MgAs2O5 in Cmcm by PW91 => energy of formation -1.31 eV per atom
SnSi3 in R3m by PET-OMat-S (machine-learned potential) => lowest optical phonon at the zone centre (negative if imaginary) 74.77 cm⁻¹
SnGeSi2O8 in Immm by DFT-PBEsol => longest distance from O to its first shell of neighbours 2.007 Å
KCuH2O2 in C2, under an applied pressure of 5 GPa by DFT-HSE06 => calculated band gap 4.29 eV
GeSi2C3 in I-4m2, in the unit cell of PbSi2C3 by DFT-PBEsol => lowest optical phonon at the zone centre (negative if imaginary) 220.5 cm⁻¹
Sr2PbTiO6 in P4mm by DFT-HSE06 => calculated band gap 2.19 eV
hexagonal Gd2O3, +2.4% uniaxial strain parallel to [0001] by RPBE => largest spin moment on one atom 6.993 μB
AgBiNCl in R3m by DFT-r2SCAN => calculated band gap 1.00 eV
Mo2CrN3 in R-3 by DFT-PBE => net moment 0.15 μB per atom
ordered InP0.5Sb0.5 in P-4m2 by DFT-PBE => volume 31.2 Å³ per atom
GeSn2N4 in R3m by DFT-PBEsol => bulk modulus 188 GPa
TaNb2P3 in P-6m2 by DFT-PBE => volume 16.0 Å³ per atom